Crystal	Space group	Method	Bulk elastic modulus [GPa]
MgGa2Se4	I-4	DFT-r2SCAN	38
rhombohedral Rb₄HgP₂ (rubidium mercury phosphide)	#166	DFT-r2SCAN	16
ZrAu	P4/mmm	r²SCAN+rVV10	126
hexagonal Zr-Ir-Sn compound ZrIrSn	#189	DFT-PBEsol	176